Calculated properties

GGA-PBEsol gives Nb replacing Hf in HfTiInAl [P4mm, No. 99] (1 out of 8) a density of states within about 0.4 eV of the Fermi energy of 0.737 states/eV per atom.
GGA-PBEsol predicts that Co2Ni5Ir [I4/mmm] (remark: doubtful: the cell and its end members may not have kept one structure) has a mixing energy relative to CoIr3 and CoNi3 in the Pm-3m structure of 4.985 meV/atom.
GGA-PBEsol gives a (010) film of Ba3Cu2O5 (about 8 Å thick (on the ordered crystal's own axes), with Ca for the outermost Ba) a net spin moment of 0.10 μB per atom.
DFT-LDA predicts that a (010) slab of MnFe2Ga [Immm, No. 71] (film thickness 6.0 Å) has a density of states within about 0.2 eV of the Fermi energy of 1.347 states/eV per atom, a spin polarisation near the Fermi level of -11.75 % and a highest spin magnetic moment among all atomic sites of 3.017 Bohr magnetons.
MACE-MPA-0 (machine-learned potential) predicts that ZrTi2VN4 [R-3m, No. 166] has a shear modulus (VRH average) of 126.0 GPa, an E_VRH of 324.9 GPa, an elastic stiffness constant C11 of 413.5 GPa, an elastic stiffness constant C12 of 157.3 GPa, an elastic stiffness constant C13 of 191.8 GPa and an elastic stiffness constant C33 of 406.8 GPa.
CHGNet 0.3.0 (machine-learned potential) predicts that a (001) slab of Sr2CrN3 [P-1, No. 2] (film thickness 12.1 Å) has an E_surf of 0.38 J/m^2.
HISS predicts that Sb replacing Se in a sheet of In2S2Se (x_Sb = 25%) (remark: doubtful: the moment doesn't fit the electron count, so bands are partly filled on this k-mesh) has a calculated energy of the lowest unoccupied state relative to the highest occupied state of 0.000 eV, a total magnetization of the cell of 1.5 Bohr magnetons and a highest spin magnetic moment among all atomic sites of 0.485 Bohr magnetons.
DFT-LDA gives a (110) slab of HfVAu4 [P4/mmm, No. 123] (film thickness 9.8 Å) a density of states within about 0.2 eV of the Fermi energy of 0.763 states/eV per atom, a spin polarisation near the Fermi level of 32.69 % and a highest spin magnetic moment among all atomic sites of 1.675 Bohr magnetons.
GGA-PBEsol gives a (11-20) slab of RuCo2PtAl4 [R-3m, No. 166] (film thickness 10.3 Å) an E_surf of 2.11 J/m^2.
HSE predicts that Ni replacing Ga in MnGaGe [P4/nmm, No. 129] (1 out of 8) has a density of states within about 0.4 eV of the Fermi energy of 0.316 states/eV per atom, a spin polarisation near the Fermi level of -25.18 % and a highest spin magnetic moment among all atomic sites of 3.512 Bohr magnetons.
DFT-LDA gives Cl replacing S in LaSAt [R-3m, No. 166] (1 out of 8) (remark: doubtful: it includes the strain energy of another functional's geometry) a substitutional energy of 0.54 eV.
rev-vdW-DF2 predicts that a neutral Ga vacancy (5-fold site) in Ca3Pt2Ga9 [C2/m, No. 12] (28-site supercell, all Δμ = 0 relative to the elemental phases) (remark: doubtful: it includes the strain energy of another functional's geometry) has an E_form of 1.12 eV.
r²SCAN gives the (010) surface of Mn2Fe3Al3 [Immm] (5.9 Å film) a net spin moment of 1.37 μB per atom.
MGGAC predicts that a (11-20) slab of Ca2AuO2Br [R-3m, No. 166] (film thickness 9.4 Å) has a VBM depth below vacuum of 4.52 eV.
HSE predicts that a (001) slab of HfTiGe [I4/mmm, No. 139] (film thickness 7.4 Å) has a density of states within about 0.2 eV of the Fermi energy of 0.644 states/eV per atom.
DFT-LDA gives Pb replacing As (5-fold site) in LaAs5 [P2_1/m, No. 11] (1 out of 30) (remark: doubtful: it includes the strain energy of another functional's geometry) a substitutional energy of 0.55 eV.
HSE predicts that a (110) slab of Pt2Ni3B2 [C2/m, No. 12] (film thickness 8.4 Å) has a WF of 5.27 eV.
r²SCAN predicts that neutral antisite Mg on the Al sublattice (site 2 of 4) in Mg3LaAl8 [P3, No. 143] (supercell of 36 atoms) has an average nearest-neighbor outward relaxation at the defect site of 0.054 Å and a largest host-atom relaxation distance of 0.057 Å.
WC predicts that a neutral H vacancy (next to 1 S) in Cs2H2SSe [P1] (36-atom cell) (remark: doubtful: differences from other cells or methods may come from unequal k-meshes, smearings or other settings) has a highest spin magnetic moment among all atomic sites of 0.787 Bohr magnetons.
HSE predicts that Y replacing Sn in rhombohedral CdSnO3 (1 out of 8) has a calculated largest E_g near the Fermi energy of 2.467 eV, a calculated energy of the lowest unoccupied state relative to the highest occupied state of 0.000 eV, a total magnetization of the cell of 1 Bohr magnetons and a highest spin magnetic moment among all atomic sites of 0.147 Bohr magnetons. Experimentally, undoped CdSnO3 (ilmenite, R-3) has a band gap of 3.07 eV.
r²SCAN predicts that Sc3Ru2Ga [P4/mmm, No. 123] has a density of states within about 0.2 eV of the Fermi energy of 0.469 states/eV per atom.
GGA-PBEsol gives Sn replacing Te in kesterite Cu2ZnGeTe4 (1 out of 16) a calculated energy of the lowest unoccupied state relative to the highest occupied state of 0.000 eV.
HISS gives P replacing S (site 2 of 3) in TaSnS3Se [P3m1, No. 156] (1 out of 12) a density of states within about 0.4 eV of the Fermi energy of 0.302 states/eV per atom.
r²SCAN predicts that Ag replacing Ni (site 3 of 4) in Fe3Co2Ni7 [Pm, No. 6] (1 out of 14) (remark: doubtful: it includes the strain energy of another functional's geometry) has a substitutional energy of 1.52 eV.